Computed values

| crystal | space group | theory | G [GPa] | modulus of elasticity in tension [GPa] |
|---|---|---|---|---|
| ZnGa2TeSe3 | P1, No. 1 | r2SCAN+rVV10 | 26 | 66 |